First-principles data

Br6Ge2V (space group #12) by r2SCAN+U+rVV10 => exfoliation energy 12.5 meV/Å^2, layer exfoliation energy (ΔE_exf) 56 meV/atom, single-layer ionisation potential 5.86 eV, monolayer electron affinity 3.57 eV, net magnetisation M of the isolated layer 3 μB per formula unit